Simulation summary

Q: What does r2SCAN+rVV10 give for rhombohedral AgCrTe2 (R3m)?
A: The crystallographic density Dx is 6.67 g cm⁻³, the E_hull (compound itself excluded from the hull) is 39 meV/atom and the atomization energy per atom is 3.26 eV/atom.

Q: What does hybrid DFT (HSE06) give for rhombohedral LiInSe2 (R-3m)?
A: The calculated smallest direct band-gap energy Eg,dir is 1.87 eV.
As measured, LiInSe2 (Pna21) has a band gap of 2.86 eV.

Q: What does r2SCAN+rVV10 give for orthorhombic InOCl (Pmmn)?
A: The static relative permittivity is 7.2.

Task: estimate the DFT (r2SCAN) result for hexagonal Li5Ba (P6/mmm).
Answer: V/N 29.9 Å^3/atom

Task: estimate the r2SCAN+rVV10 result for orthorhombic Y6B7F6 (Amm2).
Answer: formation enthalpy -2.23 eV/atom

Task: estimate the DFT (r2SCAN) result for tetragonal RaBaN2H2 (P4mm).
Answer: net magnetic moment μ 0.00 μB per atom

Q: What does r2SCAN, from the optical spectrum give for BaMgIn3 (I-4m2)?
A: The ωp,intra is 3.91 eV.

Q: What does DFT (r2SCAN) give for orthorhombic NaHoTi2O6 (Pmn21)?
A: The piezoelectric d coefficient for hydrostatic loading is 12.7 pC/N, the lowest eigenvalue of the piezoelectric strain tensor d_3jk (field along polar axis 3) is -3.3 pC/N, the largest shear piezoelectric strain constant is 120.1 pC/N and the k²_max (thickness-shear mode) is 48.0 %.

Task: estimate the DFT (r2SCAN) result for hexagonal PbTaSe2 (P-6m2).
Answer: net magnetic moment μ 0.00 μB per atom

Task: estimate the DFT (r2SCAN) result for rhombohedral CaGeTe2 (R-3m).
Answer: crystallographic density Dx 5.10 g cm⁻³, E_hull (compound itself excluded from the hull) 108 meV/atom and atomization energy per atom 3.51 eV/atom

Task: estimate the the learned potential PET-MAD, at its own relaxed structure and not DFT's result for trigonal Sc3Pd2Bi3 (P3m1).
Answer: volume from machine-learning force field relaxation without DFT refinement 23.99 Å^3/atom, formation energy (MLIP relaxation, no DFT) -0.880 eV/atom and ML-potential energy above competing phases at the potential's own optimised structure 29 meV/atom

Task: estimate the PBEsol with the coupling to phonons result for tetragonal Ni5GaAs (P4/mmm).
Answer: Sommerfeld constant γ 2.72 mJ/(mol K²)

Task: estimate the r2SCAN, of the electrons alone, at long wavelengths result for tetragonal NaBiW2O8 (I-4).
Answer: refractive index (RI) 2.112 and optical anisotropy Δn 0.062

Q: What does DFT (r2SCAN) give for orthorhombic PbPtO3 (Pnma)?
A: The crystallographic density Dx is 10.84 g cm⁻³, the E_hull (compound itself excluded from the hull) is 40 meV/atom and the atomization energy per atom is 4.28 eV/atom.

Task: estimate the DFT (r2SCAN) result for CsHTe·H2O (P1).
Answer: calculated E_gap 3.22 eV

Task: estimate the r2SCAN+rVV10 result for CsPbF3 (Amm2).
Answer: frequency of the lowest-lying optic mode at the zone centre -30 cm⁻¹ and highest Γ-point phonon frequency including LO–TO splitting 369 cm⁻¹